Relaxed structures from a DFT study of Mg on Si's site next to Sc on Si's site in SiC (P63mc); 4H polytype

They can include metastable forms, forms that only their symmetry keeps from distorting, and reference structures, such as a clean host or a free molecule. Many lattices were held, and may come from another functional. Learned potentials proposed many of the starting structures, and made any amorphous part.

A supercell with the defect (48 C, 1 Mg, 1 Sc and 46 Si atoms, charge -1, net moment 2 μB), relaxed in r2SCAN:
96
Lattice="9.2337 5.3311 0 -9.2337 5.3311 0 0 5.3311 10.0772" pbc="T T T"
Si -1.578 2.739 0.039
Si -3.077 5.344 0.007
Si 0.003 5.329 -0.001
Si 3.069 5.327 0.005
Si 6.073 5.333 0.032
C -1.542 2.694 1.924
C 1.54 2.665 1.883
C -6.158 5.331 1.878
C -3.078 5.333 1.899
C 0.001 5.332 1.894
C 3.076 5.329 1.894
C 6.128 5.324 1.912
C -4.62 7.995 1.887
C -1.54 7.995 1.888
C 1.539 7.995 1.887
C 4.613 7.994 1.88
C -0.006 10.672 2.002
Si 0 1.773 2.531
Si -4.626 4.44 2.506
Si 1.541 4.437 2.519
Si 4.607 4.433 2.533
Si -1.534 4.459 2.549
Si -6.157 7.102 2.512
Si -3.079 7.111 2.518
Si 0.003 7.108 2.524
Si 3.074 7.108 2.518
Si 6.152 7.11 2.519
Si -1.535 9.783 2.513
Si 1.525 9.782 2.517
C 1.555 4.434 4.399
C -1.532 4.455 4.439
C -6.148 7.098 4.406
C -3.079 7.106 4.412
C 0.004 7.102 4.424
C 3.079 7.102 4.412
C 6.154 7.11 4.411
C -4.614 9.764 4.417
C -1.549 9.787 4.404
C 1.548 9.769 4.416
C 4.603 9.759 4.387
C 0.003 12.457 4.429
Si -3.098 5.322 5.028
Si 3.088 5.323 5.035
Si -7.682 7.993 5.036
Si -4.616 7.991 5.041
Si -1.539 8.011 5.015
Si 1.541 8.002 5.037
Si 4.614 7.994 5.037
Si 7.692 8.003 5.042
Si -3.08 10.665 5.038
Si 0.003 10.669 5.025
Si 3.076 10.654 5.037
Si 0.031 5.318 5.085
C -1.549 8.228 6.846
C 0.166 5.242 6.929
C -4.615 7.993 6.929
C 1.541 8.003 6.913
C 4.605 7.984 6.925
C 5.962 10.572 6.856
C -6.107 10.655 6.908
C -3.081 10.692 6.921
C 0.003 10.682 6.922
C 3.051 10.652 6.921
C -1.548 13.327 6.916
C 1.571 13.293 6.91
Mg -1.547 6.222 7.475
Si 1.604 6.218 7.536
Si 0.033 14.167 7.536
Si -6.154 8.885 7.551
Si -3.096 8.917 7.559
Si 0.016 8.9 7.56
Si 3.076 8.887 7.558
Si 6.148 8.879 7.557
Si 1.544 11.543 7.561
Si 4.584 11.543 7.555
Si -4.607 11.551 7.563
Si -1.54 11.556 7.558
C 1.738 6.331 9.367
C -6.164 8.891 9.447
C 4.566 11.562 9.448
C 0.005 13.993 9.371
C -1.826 6.389 9.525
C -3.111 8.924 9.451
C 0.001 8.883 9.457
C 3.101 8.914 9.454
C 6.16 8.89 9.457
C -1.551 11.519 9.455
C 1.552 11.519 9.456
C -4.582 11.558 9.456
Sc -0.043 5.359 9.908
Si -4.63 8.002 10.067
Si 1.572 8.008 10.063
Si 4.622 7.998 10.072
Si -6.13 10.681 10.059
Si -1.533 13.295 10.063
Si 1.538 13.296 10.064

A supercell with the defect (48 C, 1 Mg, 1 Sc and 46 Si atoms, charge -1, net moment 2 μB), relaxed in HSE06:
96
Lattice="9.2337 5.3311 0 -9.2337 5.3311 0 0 5.3311 10.0772" pbc="T T T"
Si -1.581 2.747 0.043
Si -3.079 5.344 0.008
Si 0.002 5.331 0
Si 3.069 5.328 0.004
Si 6.067 5.33 0.034
C -1.542 2.694 1.925
C 1.54 2.664 1.883
C -6.158 5.33 1.878
C -3.079 5.332 1.9
C 0 5.332 1.894
C 3.076 5.329 1.894
C 6.128 5.323 1.913
C -4.62 7.995 1.887
C -1.54 7.994 1.888
C 1.538 7.994 1.887
C 4.613 7.994 1.88
C -0.007 10.672 2
Si 0.001 1.773 2.532
Si -4.627 4.439 2.507
Si 1.542 4.436 2.518
Si 4.607 4.433 2.533
Si -6.157 7.101 2.512
Si -3.08 7.11 2.518
Si 0.003 7.107 2.523
Si 3.074 7.107 2.519
Si 6.151 7.11 2.52
Si -1.535 9.783 2.514
Si 1.525 9.782 2.517
Si -1.535 4.46 2.552
C 1.556 4.433 4.398
C -1.533 4.456 4.441
C -6.148 7.097 4.406
C -3.08 7.105 4.412
C 0.004 7.1 4.424
C 3.078 7.102 4.412
C 6.153 7.109 4.411
C -4.614 9.763 4.417
C -1.55 9.786 4.405
C 1.547 9.768 4.416
C 4.603 9.759 4.387
C 0.002 12.457 4.429
Si -3.101 5.322 5.031
Si 3.088 5.323 5.034
Si -7.682 7.992 5.035
Si -4.617 7.991 5.041
Si -1.541 8.009 5.002
Si 1.541 8.002 5.036
Si 4.613 7.994 5.037
Si 7.691 8.003 5.042
Si -3.081 10.665 5.037
Si 0.003 10.669 5.023
Si 3.076 10.654 5.037
Si 0.033 5.316 5.084
C -1.549 8.244 6.841
C 0.176 5.24 6.928
C -4.617 7.993 6.929
C 1.543 8.003 6.913
C 4.607 7.984 6.926
C 5.968 10.58 6.861
C -6.103 10.653 6.907
C -3.08 10.691 6.921
C 0.001 10.681 6.921
C 3.05 10.652 6.922
C -1.549 13.328 6.916
C 1.571 13.29 6.909
Mg -1.536 6.216 7.476
Si 1.611 6.218 7.534
Si 0.034 14.164 7.534
Si -6.156 8.885 7.551
Si -3.107 8.921 7.562
Si 0.026 8.904 7.565
Si 3.078 8.887 7.557
Si 6.145 8.883 7.556
Si 1.544 11.541 7.561
Si 4.583 11.542 7.554
Si -4.607 11.553 7.562
Si -1.541 11.557 7.559
C 1.74 6.333 9.366
C -6.165 8.891 9.447
C 4.566 11.562 9.448
C 0.003 13.991 9.37
C -1.825 6.39 9.532
C -3.114 8.925 9.452
C 0.001 8.883 9.459
C 3.101 8.916 9.454
C 6.159 8.89 9.457
C -1.552 11.517 9.455
C 1.551 11.518 9.456
C -4.581 11.559 9.456
Sc -0.035 5.355 9.905
Si -4.632 8.001 10.068
Si 1.576 8.009 10.063
Si 4.621 7.998 10.071
Si -6.128 10.681 10.059
Si -1.534 13.293 10.062
Si 1.537 13.294 10.063

A supercell with the defect (48 C, 1 Mg, 1 Sc and 46 Si atoms, charge -1, net moment 2 μB), relaxed in PBEsol:
96
Lattice="9.2337 5.3311 0 -9.2337 5.3311 0 0 5.3311 10.0772" pbc="T T T"
Si -1.574 2.73 0.033
Si -3.076 5.343 0.009
Si 0.002 5.331 -0.001
Si 3.069 5.326 0.007
Si 6.081 5.333 0.028
C -1.541 2.695 1.922
C 1.54 2.666 1.884
C -6.157 5.33 1.879
C -3.078 5.334 1.9
C 0.001 5.334 1.893
C 3.076 5.329 1.896
C 6.126 5.323 1.912
C -4.621 7.995 1.889
C -1.541 7.995 1.889
C 1.54 7.995 1.888
C 4.614 7.993 1.879
C -0.004 10.671 1.996
Si -0.001 1.775 2.528
Si -4.625 4.439 2.504
Si 1.54 4.438 2.518
Si 4.606 4.433 2.535
Si -1.534 4.459 2.547
Si -6.158 7.102 2.513
Si -3.079 7.112 2.52
Si 0.003 7.11 2.524
Si 3.076 7.108 2.518
Si 6.154 7.109 2.516
Si -1.537 9.785 2.509
Si 1.527 9.782 2.516
C 1.555 4.435 4.397
C -1.531 4.455 4.437
C -6.147 7.098 4.407
C -3.077 7.107 4.413
C 0.005 7.102 4.421
C 3.08 7.102 4.412
C 6.154 7.109 4.409
C -4.614 9.763 4.419
C -1.548 9.789 4.399
C 1.549 9.769 4.415
C 4.602 9.758 4.386
C 0.004 12.458 4.427
Si -3.095 5.322 5.023
Si 3.087 5.323 5.035
Si -7.682 7.994 5.036
Si -4.615 7.991 5.044
Si -1.536 8.013 5.018
Si 1.542 8.002 5.036
Si 4.615 7.993 5.037
Si 7.692 8.003 5.04
Si -3.079 10.665 5.039
Si 0.004 10.669 5.023
Si 3.077 10.655 5.038
Si 0.03 5.32 5.079
C -1.544 8.225 6.845
C 0.163 5.242 6.923
C -4.613 7.993 6.931
C 1.54 8.005 6.912
C 4.602 7.982 6.926
C 5.953 10.56 6.851
C -6.111 10.655 6.909
C -3.082 10.693 6.923
C 0.005 10.686 6.921
C 3.051 10.652 6.922
C -1.549 13.326 6.915
C 1.572 13.296 6.911
Mg -1.558 6.229 7.476
Si 1.601 6.222 7.537
Si 0.029 14.166 7.536
Si -6.153 8.885 7.554
Si -3.088 8.915 7.559
Si 0.013 8.902 7.558
Si 3.076 8.887 7.56
Si 6.148 8.872 7.561
Si -4.608 11.55 7.566
Si 1.544 11.545 7.564
Si 4.584 11.546 7.561
Si -1.539 11.554 7.559
C 1.734 6.33 9.37
C -6.163 8.891 9.449
C 4.566 11.56 9.45
C 0.004 13.994 9.373
C -1.816 6.38 9.519
C -3.109 8.924 9.452
C 0.001 8.886 9.456
C 3.099 8.913 9.455
C 6.157 8.887 9.458
C -1.551 11.52 9.455
C 1.552 11.521 9.458
C -4.583 11.557 9.458
Sc -0.048 5.36 9.91
Si -4.625 8 10.066
Si 1.567 8.011 10.065
Si 4.619 7.997 10.074
Si -6.13 10.678 10.062
Si -1.538 13.296 10.066
Si 1.541 13.297 10.067

A supercell with the defect (48 C, 1 Mg, 1 Sc and 46 Si atoms, charge -1, net moment 2 μB), relaxed in RPBE:
96
Lattice="9.2337 5.3311 0 -9.2337 5.3311 0 0 5.3311 10.0772" pbc="T T T"
Si -1.577 2.733 0.034
Si -3.076 5.344 0.009
Si 3.069 5.327 0.007
Si 6.077 5.334 0.029
C -1.541 2.694 1.923
C 1.54 2.665 1.884
C -6.158 5.33 1.879
C -3.078 5.334 1.901
C 0.001 5.333 1.893
C 3.076 5.329 1.896
C 6.127 5.323 1.912
C -4.62 7.995 1.889
C -1.54 7.995 1.888
C 1.54 7.995 1.888
C 4.614 7.993 1.879
C -0.004 10.671 2.001
Si 0 1.775 2.53
Si -4.625 4.439 2.505
Si 1.541 4.438 2.518
Si 4.607 4.433 2.534
Si -1.534 4.459 2.548
Si -6.158 7.102 2.513
Si -3.079 7.112 2.52
Si 0.003 7.109 2.524
Si 3.075 7.108 2.519
Si 6.154 7.109 2.517
Si -1.536 9.784 2.511
Si 1.527 9.782 2.517
C 1.555 4.435 4.397
C -1.531 4.456 4.438
C -6.147 7.098 4.406
C -3.077 7.107 4.413
C 0.005 7.102 4.422
C 3.08 7.102 4.411
C 6.154 7.11 4.409
C -4.613 9.763 4.418
C -1.549 9.788 4.401
C 1.549 9.769 4.416
C 4.602 9.758 4.386
C 0.004 12.459 4.428
Si -3.096 5.322 5.023
Si 3.087 5.323 5.034
Si -7.681 7.994 5.035
Si -4.615 7.991 5.043
Si -1.536 8.012 5.017
Si 1.541 8.002 5.036
Si 4.615 7.993 5.037
Si 7.692 8.003 5.04
Si -3.079 10.665 5.039
Si 0.004 10.669 5.023
Si 3.077 10.655 5.038
Si 0.031 5.319 5.081
C -1.546 8.225 6.846
C 0.164 5.242 6.925
C -4.613 7.993 6.931
C 1.54 8.005 6.912
C 4.603 7.983 6.926
C 5.954 10.562 6.853
C -6.109 10.654 6.909
C -3.082 10.693 6.922
C 0.005 10.685 6.921
C 3.051 10.652 6.922
C -1.549 13.326 6.915
C 1.573 13.295 6.91
Mg -1.555 6.227 7.472
Si 1.603 6.221 7.536
Si 0.03 14.165 7.535
Si -6.153 8.885 7.553
Si -3.091 8.916 7.559
Si 0.014 8.901 7.559
Si 3.076 8.887 7.56
Si 6.148 8.873 7.561
Si 1.544 11.544 7.564
Si 4.583 11.546 7.56
Si -4.607 11.55 7.566
Si -1.539 11.555 7.559
C 1.737 6.332 9.368
C -6.164 8.892 9.448
C 4.565 11.562 9.449
C 0.004 13.992 9.372
C -1.823 6.384 9.517
C -3.111 8.925 9.451
C 0.001 8.884 9.456
C 3.1 8.914 9.455
C 6.159 8.888 9.458
C -1.551 11.519 9.454
C 1.551 11.519 9.457
C -4.582 11.558 9.458
Sc -0.048 5.36 9.911
Si -4.627 8.001 10.066
Si 1.569 8.011 10.064
Si 4.62 7.998 10.073
Si -6.129 10.679 10.061
Si 0.002 10.661 10.076
Si -1.537 13.295 10.065
Si 1.541 13.296 10.066
